Simulation summary

amorphous InGaZnO4 of low density (5.53 g/cm³), O atom (neighbours Ga at 1.84 Å (which has 4 O), Zn at 1.85 Å (4 O), Zn at 1.96 Å (4 O); H at 2.24 Å; 2.24 Å from the defect) at interstitial H (charge 0; as H on metal; nearest metals Zn at 1.7 Å, Zn at 1.7 Å, Ga at 3.0 Å, Zn at 3.3 Å and In at 3.4 Å) / LAK on r²SCAN geometries (remark: a learned potential made the glass; the structure isn't a minimum in HSE06; this form is never the stable one in HSE06) / spin-up minus spin-down s-electron count in the atomic PAW sphere 0.008 electrons / p-projected spin density integrated over the atomic PAW sphere 0.128 electrons